Within WC, triclinic CaZrSiGeO₇ in P1 is found to have a CBM effective mass of 0.59 m_e.